Simulation summary

defect stannite ZnGa2Se4 (space group I-42m), (102) surface by r²SCAN → surface energy per unit area 0.49 J m⁻²
FeB-type lanthanum monosilicide (102) by r²SCAN → surface energy per unit area 0.98 J m⁻²
Zr3YO (111) (space group Pm-3m) by r²SCAN → surface energy per unit area 1.26 J m⁻²
LTO NiLa2O4 (131) by r2SCAN+U → surface energy per unit area 1.12 J m⁻²
Al2Ta (114) (space group I41/amd) by r²SCAN → surface energy per unit area 1.59 J m⁻²
TbMn6Ge6 (space group P6/mmm), (10-10) surface by RPBE → surface energy per unit area 1.30 J m⁻²
NbCuO3F (1-10) (space group P-1) by r2SCAN+U → surface energy per unit area 0.82 J m⁻²
cristobalite silica (001) (space group P41212) by r²SCAN → surface energy per unit area 2.21 J m⁻² [measured: SiO2 (amorphous, fused silica): mean surface energy = 0.3 J/m² (approximate, solid-vapour)]
Hg2CdSeS2 (space group Cmc21), (010) surface by r²SCAN (remark: perhaps lowered by a distortion) → surface energy per unit area 0.24 J m⁻²
Hf4SnN3 (space group P63/mmc), (10-12) surface by r²SCAN → surface energy per unit area 1.77 J m⁻²
Cd2HgY (110) (space group Cmcm) by r²SCAN → surface energy per unit area 0.83 J m⁻²
B1 scandium monosulfide (100) by r²SCAN → surface energy per unit area 0.59 J m⁻²
Mo4Nb3Ti2 (112) (space group I4/mmm) by r²SCAN → surface energy per unit area 2.54 J m⁻²
Sc5GeSe5 (101) (space group C2/m) by r²SCAN → surface energy per unit area 0.62 J m⁻²
BiSbTeSe2 (11-20) (space group R3m) by r2SCAN+rVV10 → surface energy per unit area 0.51 J m⁻²
Mo2LiO4 (010) (space group Imma) by r2SCAN+U+rVV10 → surface energy per unit area 1.46 J m⁻²
Re3Pd (space group P63/mmc), (10-10) surface by r²SCAN → surface energy per unit area 2.61 J m⁻²
BiInTa2O8 (space group P2/c), (100) surface by r²SCAN → surface energy per unit area 0.65 J m⁻²
InTi4N (30-2) (space group C2/m) by r²SCAN → surface energy per unit area 1.90 J m⁻²
L12 YAl3 (space group Pm-3m), (210) surface by r²SCAN → surface energy per unit area 1.17 J m⁻²
Al3CoZr2 (12-32) (space group R-3m) by r²SCAN → surface energy per unit area 2.00 J m⁻²
Cs2Sr2C3O9 (111) (space group I213) by r2SCAN+rVV10 (remark: may be polar) → surface energy per unit area 0.67 J m⁻²
orthorhombic praseodymium gallate (001) by r²SCAN → surface energy per unit area 1.48 J m⁻²
Ga3Pd4Ca2 (021) (space group Cmce) by r²SCAN → surface energy per unit area 1.07 J m⁻²